{"formula": "LaCN2Br", "sg": "No. 11", "case": "on the lattice of LaCN2Cl", "xc": "r²SCAN", "remark": "without LO-TO splitting", "highest Γ-point phonon frequency [cm⁻¹]": 2074}